Task: estimate the DFT (PBE) result for zinc-blende gallium bismuthide.
Answer: V/N 33.6 Å³ per atom

Q: What does DFT (PBEsol) give for ScInN2 (R-3m)?
A: The single-crystal elastic constant C13 is 102.3 GPa, the single-crystal elastic constant C33 is 358.9 GPa and the single-crystal elastic constant C44 is 86.00 GPa.